When Sr4GaSi3 (space group #25) is calculated with N12, the electronic DOS in a window of about ±0.2 eV centered on the Fermi energy is 0.418 states/eV per atom. When Ru2IrO6 (space group #164) (-1.6% biaxial strain in the (0001) plane) is calculated with PBEsol, the electronic DOS in a window of about ±0.2 eV centered on the Fermi energy is 0.387 states/eV per atom, the E(ε) − E(0) is 4.951 meV/atom and the avg. in-plane stress (+ = tension) is -4.685 GPa. When Na2ScTiO4 (space group #10) is calculated with LAK (remark: doubtful), the electronic DOS in a window of about ±0.2 eV centered on the Fermi energy is 0.239 states/eV per atom. We ran PBEsol on FeCo2Cd (space group #123) and found that its electronic DOS in a window of about ±0.2 eV centered on the Fermi energy is 0.937 states/eV per atom, its average Fermi velocity is 2.329 10⁵ m/s, its spin polarisation of the electronic states near the Fermi level is -74.31 %, its maximum local spin moment is 2.778 Bohr magnetons, its MCA energy (positive for easy-axis anisotropy) is -0.188 meV/atom and its magnetocrystalline anisotropy energy per unit volume (positive values favor an easy axis) is -2.364 MJ/m³. When In2NBi (space group #129) is calculated with r2SCAN, the electronic DOS in a window of about ±0.2 eV centered on the Fermi energy is 0.404 states/eV per atom. We ran HSE06 on Nb5CN4 (space group #166) (at 5 GPa) and found that its electronic DOS in a window of about ±0.2 eV centered on the Fermi energy is 0.371 states/eV per atom. We ran PBEsol on BaPdSn2 (space group C2/c) and found that its electronic DOS in a window of about ±0.2 eV centered on the Fermi energy is 0.575 states/eV per atom and its total-energy difference E − E_Cmcm is 82.68 meV/atom. We ran PBEsol on Ba4PtP (space group #10) and found that its electronic DOS in a window of about ±0.2 eV centered on the Fermi energy is 0.677 states/eV per atom. We ran HSE06 on InPd6Te (space group P4/mmm) (+1% uniaxial strain along [110]) and found that its electronic DOS in a window of about ±0.2 eV centered on the Fermi energy is 0.308 states/eV per atom, its E(ε) − E(0) is 0.610 meV/atom and its uniaxial stress (tension positive) is 1.260 GPa. When TiPt3Al5 (space group #44) (+3% uniaxial strain along [100]) is calculated with LDA, the electronic DOS in a window of about ±0.2 eV centered on the Fermi energy is 0.578 states/eV per atom. We ran PBEsol on CrPd5As (space group #123) (remark: not the ground state) and found that its electronic DOS in a window of about ±0.2 eV centered on the Fermi energy is 0.814 states/eV per atom, its spin polarisation of the electronic states near the Fermi level is 82.35 %, its maximum local spin moment is 3.107 Bohr magnetons, its magnetocrystalline anisotropy energy per unit volume (positive values favor an easy axis) is 0.049 MJ/m³ and its orbital magnetic moment μ_L of the most magnetic species is 0.017 Bohr magnetons. We ran MS2 on Hf3Pd5 (space group #123) and found that its electronic DOS in a window of about ±0.2 eV centered on the Fermi energy is 0.481 states/eV per atom. When Sc3HfN4 (space group #65) (-1% uniaxial strain along [001]) is calculated with optB88-vdW, the electronic DOS in a window of about ±0.2 eV centered on the Fermi energy is 0.146 states/eV per atom. We ran rev-vdW-DF2 on SrLi4P2 (space group #65) and found that its electronic DOS in a window of about ±0.2 eV centered on the Fermi energy is 0.113 states/eV per atom. We ran WC on Cd2Sn2STe3 (space group #123) and found that its electronic DOS in a window of about ±0.2 eV centered on the Fermi energy is 0.206 states/eV per atom. When Ru3Co2Al5 (space group #166) (at 12 GPa) is calculated with OFR2, the electronic DOS in a window of about ±0.2 eV centered on the Fermi energy is 0.587 states/eV per atom.